Simulation summary

formula  symmetry  theory  remark  ω_max(Γ) [cm^-1]
GaSi4As  P212121, orthorhombic  r2SCANh  without LO-TO splitting  492